Simulation summary

| formula | system | functional | remark | result |
|---|---|---|---|---|
| MoSe2/WSe2/MoSe2 van der Waals heterostructure with the bottom-to-top stacking sequence AbA/BcB/CaC | sites lettered from the bottom, anions in capitals, strained to a common lattice | LDA | not checked against measurements | in-plane lattice constant 3.247 angstrom; electrostatic potential offset between vacuum plateaus (top minus bottom) -134.8 mV; vertical 2D polarization (up is positive) -1.194 pC/m |
| stack of MoS2, WS2 and WS2 (bottom to top) in AbA BcB CaC stacking | sites lettered from the bottom, anions in capitals, strained to a common lattice | optB86b-vdW | not checked against measurements | in-plane lattice constant 3.166 angstrom; areal binding energy per interlayer interface 24.98 meV Å⁻²; electrostatic potential offset between vacuum plateaus (top minus bottom) -79.6 mV; vertical 2D polarization (up is positive) -0.705 pC/m |
| vdW stack of 4 MoS2 monolayers in AbA/BcB/AbA/BaB registry | sites lettered from the bottom, anions in capitals | LDA | not checked against measurements | cell parameter a (kept at the isolated-layer value) 3.120 angstrom; electrostatic potential offset between vacuum plateaus (top minus bottom) -1.0 mV; vertical 2D polarization (up is positive) -0.009 pC/m |
| a 4-layer stack of MoSe2 in AbA BcB CaC AcA stacking | sites lettered from the bottom, anions in capitals | optB86b-vdW | not checked against measurements | cell parameter a (kept at the isolated-layer value) 3.291 angstrom; areal binding energy per interlayer interface 25.10 meV Å⁻²; electrostatic potential offset between vacuum plateaus (top minus bottom) -105.2 mV; vertical 2D polarization (up is positive) -0.931 pC/m |
| sliding vdW homobilayer of InSe (0° twist, initial stacking AbbA BccB, final stacking AbbA CaaC) | under a vertical pressure of 8 GPa, sites lettered from the bottom, anions in capitals | LDA | not checked against measurements | cell parameter a (kept at the isolated-layer value) 3.951 angstrom; change in the vacuum-to-vacuum electric potential difference, top minus bottom 44.6 mV; switchable 2D sheet polarization (half the size of the change in dipole per area normal to the plane) 0.197 pC/m; activation energy for interlayer sliding 117.12 meV per unit cell; area-normalized sliding barrier 8.662 meV Å⁻²; interlayer shear strength 1981 MPa |
| an antiparallel bilayer of SnS2 on ZrS2 sliding from AbC AcB to AbC BaC stacking | sites lettered from the bottom, anions in capitals, strained to a common lattice | optB86b-vdW | not checked against measurements | in-plane lattice constant 3.662 angstrom; change in the vacuum-to-vacuum electric potential difference, top minus bottom -79.8 mV; switchable 2D sheet polarization (half the size of the change in dipole per area normal to the plane) 0.353 pC/m |
| α-In2Se3/α-In2Se3 bilayer (top layer fourfold side up, bottom layer fourfold side down) undergoing interlayer translation from AbBcA BaCcB to AbBcA CbAaC | at +1% biaxial strain, sites lettered from the bottom, anions in capitals | optB86b-vdW | not checked against measurements | in-plane lattice parameter a constrained to the monolayer value with the stated strain applied 4.088 angstrom; change in the vacuum-to-vacuum electric potential difference, top minus bottom -62.7 mV; switchable 2D sheet polarization (half the size of the change in dipole per area normal to the plane) 0.278 pC/m; 2D elastic stiffness c11 (single layer) 62.8 N/m; 2D elastic stiffness c12 (single layer) 23.7 N/m |
| 5-layer stack of BN in Ab Bc Ab Ba Ac stacking | sites lettered from the bottom, anions in capitals | rev-vdW-DF2 | not checked against measurements | cell parameter a (kept at the isolated-layer value) 2.509 angstrom; areal binding energy per interlayer interface 21.29 meV Å⁻²; electrostatic potential offset between vacuum plateaus (top minus bottom) 133.8 mV; vertical 2D polarization (up is positive) 1.185 pC/m |
| a 4-layer stack of WS2 in AbA BcB AbA BaB stacking | sites lettered from the bottom, anions in capitals | rev-vdW-DF2 | not checked against measurements | cell parameter a (kept at the isolated-layer value) 3.170 angstrom; areal binding energy per interlayer interface 22.61 meV Å⁻²; electrostatic potential offset between vacuum plateaus (top minus bottom) 0.1 mV; vertical 2D polarization (up is positive) 0.001 pC/m |
| 5-layer stack of WSe2 in AbA BcB CaC AcA BaB stacking | sites lettered from the bottom, anions in capitals | LDA | not checked against measurements | cell parameter a (kept at the isolated-layer value) 3.252 angstrom; electrostatic potential offset between vacuum plateaus (top minus bottom) -65.6 mV; vertical 2D polarization (up is positive) -0.581 pC/m |
| a parallel bilayer of H-MoTe2 sliding from AbA BcB to AbA CaC stacking | at -4% biaxial strain, sites lettered from the bottom, anions in capitals | LDA | not checked against measurements | in-plane lattice parameter a constrained to the monolayer value with the stated strain applied 3.326 angstrom; change in the vacuum-to-vacuum electric potential difference, top minus bottom 80.3 mV; switchable 2D sheet polarization (half the size of the change in dipole per area normal to the plane) 0.356 pC/m; activation energy for interlayer sliding 20.03 meV per unit cell; area-normalized sliding barrier 2.091 meV Å⁻²; interlayer shear strength 556 MPa |
| a 3-layer stack of GaS in AbbA BccB CaaC stacking | sites lettered from the bottom, anions in capitals | rev-vdW-DF2 | not checked against measurements | cell parameter a (kept at the isolated-layer value) 3.600 angstrom; areal binding energy per interlayer interface 15.86 meV Å⁻²; electrostatic potential offset between vacuum plateaus (top minus bottom) -32.5 mV; vertical 2D polarization (up is positive) -0.288 pC/m |
| antiparallel SnSe2 bilayer undergoing an interlayer translation from the AbC AcB to the AbC BaC registry | at +4% biaxial strain, sites lettered from the bottom, anions in capitals | LDA | not checked against measurements | in-plane lattice parameter a constrained to the monolayer value with the stated strain applied 3.922 angstrom; change in the vacuum-to-vacuum electric potential difference, top minus bottom -115.9 mV; switchable 2D sheet polarization (half the size of the change in dipole per area normal to the plane) 0.513 pC/m; activation energy for interlayer sliding 46.51 meV per unit cell; area-normalized sliding barrier 3.491 meV Å⁻²; interlayer shear strength 810 MPa |